AlBNP in Pmm2, -1.2% uniaxial strain along [001] | HISS | calculated energy gap: 0.00 eV